Simulation summary

* TiSn2Se6 in P-3m1, In substituting for Sn, 1 in 8: DFT-LDA (remark: doubtful: the moment doesn't fit the electron count, so bands are partly filled on this k-mesh) net spin magnetic moment per cell 0.717 μB, largest atomic spin magnetic moment 0.054 μB
* NbCo$_{3}$ in P6$_{3}$/mmc, Ti$_{Nb}$ defect, 1 of 6 replaced: DFT-LDA net spin magnetic moment per cell 0.007 μB, largest atomic spin magnetic moment 0.003 μB